DFT results

antipolar orthorhombic Pbca ZrO<sub>2</sub> with cation fractions of 12.5% aluminum and 12.5% tantalum, σ = 0, single SQS configuration, Zr<sub>24</sub>Al<sub>4</sub>Ta<sub>4</sub>O<sub>64</sub>
functional: r2SCAN
remark: not checked against measurements
energy difference from the polar Pca2_1 phase, E − E(Pca2_1): 37.9 meV per formula unit

gas-phase reaction RuCp2 + NH3 → RuCp(NH2) + CpH
functional: transition-state theory on PBE0-D3(BJ)
remark: not checked against measurements; the saddle lies below the separated products; the barrier from the reactants' complex may be much higher
log10(k<sub>obs</sub>/s⁻¹) under pseudo-first-order conditions, 100 Pa co-reactant, 200 °C: -22.7
log10(k<sub>obs</sub>/s⁻¹) under pseudo-first-order conditions, 100 Pa co-reactant, 300 °C: -17.0
log10(k<sub>obs</sub>/s⁻¹) under pseudo-first-order conditions, 100 Pa co-reactant, 400 °C: -13.6

the aqueous cleavage of the Si-Si bond of SiH2(OH)-SiH2OH (a cluster model of silicon) by OH⁻, 3 further explicit waters, etchant at 1 mol/L, associative path
functional: DLPNO-CCSD(T)/CBS//B3LYP-D4 plus ωB97M-V/SMD solvation
remark: this method missed its lab check; the change with temperature is unreliable
log10(k<sub>Eyring</sub>/s⁻¹) per bond at 80 °C with 1 mol/L etchant: 4.9

isolated Zn⁰–Br⁰ atom pair, lowest-energy state found, zero impact parameter, as a function of c.m. collision energy
functional: scalar-relativistic MP2
remark: not checked against measurements
closest-approach distance at 1000 eV: 0.589 angstrom
closest-approach distance at 3000 eV: 0.4093 angstrom